First-principles data

alpha-arsenic(III) selenide, Ru at an interstitial site, in the growth that favours it most, with chemical potentials relative to the elements of -1.39 eV for Ru
functional: r2SCAN+rVV10 with HSE06 band edges
remark: a lower state may be missing; not checked against measurements
formation energy in the -3 charge state with the Fermi level at the valence band maximum: 7.48 eV
formation energy in the -4 charge state with the Fermi level at the valence band maximum: 9.44 eV

YAG (yttrium aluminum garnet) [No. 230], Au atom occupying an Y lattice site, with the pure elements as reservoirs
functional: hybrid DFT (HSE06)
remark: a hybrid suits this metal reservoir poorly; not checked against measurements
formation energy in the -2 charge state with the Fermi level at the valence band maximum: 18.02 eV